First-principles data

formula & symmetry & case & theory & remark & defect formation energy [eV] \\
\hline
Mg2Cd2S3Se & Cm & neutral Mg vacancy (next to 4 S), 32-atom cell, from the pure elements & r2SCAN & - & 6.26 \\
seligmannite CuPbAsS$_{3}$ & - & point defect As$_\text{S}^{×}$ (site 4 of 4), 24-atom cell, from the pure elements & SCAN+rVV10 & doubtful: it includes the strain energy of another functional's geometry & 1.60 \\
Pt$_{2}$Ni$_{2}$Cu$_{2}$Al$_{9}$ & P$\bar{3}$m1 & point defect V$_\text{Al}^{×}$ (next to 6 Al, 4 Cu and 1 Pt), 45-atom cell, from the pure elements & r2SCAN & - & 1.65 \\
Mg$_{2}$ScAu$_{4}$Al & R$\bar{3}$m & point defect Sc$_\text{Mg}^{×}$, 32-atom cell, from the pure elements & HSE06 & doubtful: it includes the strain energy of another functional's geometry & -0.60 \\
CdSnAs$_{2}$ & P$\bar{4}$m2 & point defect Cd$_\text{As}^{×}$, 32-atom cell, from the pure elements & r2SCAN & doubtful & 1.34 \\
Hf$_{5}$CuSb$_{3}$ & P6$_{3}$/mcm & point defect Hf$_\text{Cu}^{×}$, 36-atom cell, from the pure elements & PBEsol & - & 2.70 \\
ordered Ta$_{0.5}$Nb$_{1.5}$O$_{5}$ & P1 & point defect V$_\text{Nb}^{×}$ (site 1 of 3), 28-atom cell, from the pure elements & r2SCAN & - & 13.42 \\
ordered Sn$_{0.3}$Si$_{0.7}$ & Imm2 & point defect V$_\text{Sn}^{×}$ (site 1 of 3), 30-atom cell, Sn-rich & SevenNet-l3i5 (machine-learned potential) & - & -0.09 \\
skutterudite PrFe$_{4}$As$_{12}$ & - & point defect V$_\text{As}^{×}$, 34-atom cell, from the pure elements & PBEsol & - & 3.24 \\
AuAg14Bi & Amm2 & neutral Ag vacancy (site 5 of 7), 32-atom cell, from the pure elements & PET-OMAD-S (machine-learned potential) & - & 1.03 \\
BaAuIn$_{2}$Ge & I4mm & point defect V$_\text{In}^{×}$, 25-atom cell, from the pure elements & rev-vdW-DF2 & doubtful: it includes the strain energy of another functional's geometry & 0.84 \\
ZrPtSe$_{2}$Te$_{2}$ & P$\bar{3}$m1 & point defect H$_\text{i}^{×}$, 24-atom cell, from the pure elements & PET-OMat-S (machine-learned potential) & doubtful: it includes the strain energy of another functional's geometry & 0.71 \\
CoGa$_{4}$Al & I4/mcm & point defect Ga$_\text{Al}^{×}$, 24-atom cell, from the pure elements & r2SCAN & - & 0.21 \\
TiRhCoZn & F$\bar{4}$3m & point defect Co$_\text{Zn}^{×}$, 32-atom cell, from the pure elements & PBEsol & - & 1.58 \\
Sr2Sb2O7 & Imma & neutral Sb vacancy (site 1 of 2), 44-atom cell, from the pure elements & PBEsol & - & 14.10 \\
PbGe$_{4}$O$_{9}$ & C2 & point defect V$_\text{O}^{×}$ (site 5 of 5), 28-atom cell, from the pure elements & PBEsol & - & 3.24 \\
W2TiMoTe8 & Pmm2 & neutral Te vacancy (next to 2 Mo and 1 W), 24-atom cell, from the pure elements & HSE06 & doubtful: it includes the strain energy of another functional's geometry & 3.28 \\
YCuAl2 & C2/m & neutral Cu vacancy (site 2 of 2), 36-atom cell, from the pure elements & r2SCAN & - & 1.06 \\
SnPtSSe$_{3}$ & P3m1 & point defect H$_\text{i}^{×}$, 24-atom cell, from the pure elements & rev-vdW-DF2 & - & 0.44 \\
ordered In$_{0.375}$Ga$_{0.625}$P$_{0.625}$As$_{0.375}$ & Pmm2 & point defect As$_\text{In}^{×}$ (next to 4 P), 32-atom cell, from the pure elements & MACE-MPA-0 (machine-learned potential) & - & 1.51 \\
Ge5Si7C4 & P1 & neutral Ge vacancy (site 4 of 5), 32-atom cell, from the pure elements & MACE-MPA-0 (machine-learned potential) & doubtful: a label or description may not fit the structure that was computed & -0.27 \\
Ti$_{3}$Si$_{2}$ & P4/mbm & point defect N$_\text{i}^{×}$, 30-atom cell, Ti-rich & r²SCAN+D3(BJ)-ATM & - & -2.60 \\
Rh$_{3}$Ga$_{4}$ & R$\bar{3}$m & point defect V$_\text{Ga}^{×}$ (11-fold site), 28-atom cell, Rh-rich & HSE06 & doubtful: it includes the strain energy of another functional's geometry & 1.01 \\
Zr$_{2}$Sn$_{3}$S$_{10}$ & P$\bar{3}$m1 & point defect V$_\text{Sn}^{×}$ (site 2 of 2), 45-atom cell, from the pure elements & HSE06+D3(BJ) & doubtful: it includes the strain energy of another functional's geometry & 3.56 \\